[PBEsol+U] Ca3OsO6 (space group P21/c): low-frequency dielectric constant = 25.8
[r²SCAN and r²SCAN+rVV10] KPrGeSe4 (space group P21): low-frequency dielectric constant = 10.2
[r²SCAN+U and PBEsol+U] Ruddlesden–Popper Ca3Mn2O7 (space group Cmc21): low-frequency dielectric constant = 25.1
[r2SCAN] Sr2B2O5 (space group P21/c): low-frequency dielectric constant = 7.3
[PBEsol+U] CaCuO2 (space group P4/mmm): low-frequency dielectric constant = 18.1
[r2SCAN] half-Heusler ZrRuTe: low-frequency dielectric constant = 25.9
[r²SCAN and PBEsol+U] Zn2Fe2OTe3 (space group P-4m2): low-frequency dielectric constant = 18.5
[r2SCAN] Be2SeS (space group P-4m2): low-frequency dielectric constant = 7.3
[r²SCAN and r²SCAN+rVV10] LiGaBr3 (space group P21/m): low-frequency dielectric constant = 8.6
[r2SCAN] Be2SnGeAs4 (space group I-4): low-frequency dielectric constant = 12.8
[r²SCAN+U and HSE06] Cs2CoO3 (space group Cmce): low-frequency dielectric constant = 9.2
[r²SCAN+U and HSE06] ZnMnO2 (space group I-42d): low-frequency dielectric constant = 8.4
[r²SCAN+U and HSE06] YBiFe2O6 (space group R3): low-frequency dielectric constant = 31.4
[r²SCAN+U and HSE06] MnTeO3 (space group Pnma): low-frequency dielectric constant = 17.0
[r²SCAN+U and HSE06] NiSO4·H2O (space group C2/c): low-frequency dielectric constant = 5.9
[r²SCAN and HSE06] Tb3FeGaS7 (space group P63): low-frequency dielectric constant = 15.9
[r²SCAN+U and HSE06] Y2CuFeO6 (space group P21/c): low-frequency dielectric constant = 22.2
[r2SCAN] BiScO4 (space group P2/c): low-frequency dielectric constant = 17.7
[r²SCAN+rVV10 and HSE06] tolbachite (CuCl2) (space group C2/m): low-frequency dielectric constant = 5.9; vs lab value: static permittivity = 10 (at 3 MHz)
[r2SCAN] Zr2Ni2GaBi (space group I-42d): low-frequency dielectric constant = 26.1
[r2SCAN] wurtzite-stannite Cu2HgGeS4: low-frequency dielectric constant = 14.1
[r²SCAN and r²SCAN+rVV10] Y3In3HfSe8 (space group R-3m): low-frequency dielectric constant = 25.6
[r²SCAN and r²SCAN+rVV10] IrSF (space group P3m1): low-frequency dielectric constant = 14.2
[r2SCAN] Mg2ZnSe2S (space group Cmc21): low-frequency dielectric constant = 7.4
[r²SCAN and r²SCAN+rVV10] GeSe2 (space group Fdd2): low-frequency dielectric constant = 8.3
[r²SCAN+U] K2NiF6 (space group Fm-3m): low-frequency dielectric constant = 4.8
[r2SCAN] Sr2Te3O8 (space group C2/c): low-frequency dielectric constant = 7.9
[r²SCAN and r²SCAN+rVV10] Ba2SrBi2 (space group Cmc21): low-frequency dielectric constant = 16.8
[r²SCAN and HSE06] double perovskite NaLa2RuO6: low-frequency dielectric constant = 21.1
[r2SCAN] ABW-type LiZnPO4·H2O: low-frequency dielectric constant = 5.4
[r²SCAN and r²SCAN+rVV10] Cs4Au6S5 (space group P31m): low-frequency dielectric constant = 6.8
[r²SCAN+U and HSE06] La2AlVO6 (space group P21/c): low-frequency dielectric constant = 25.6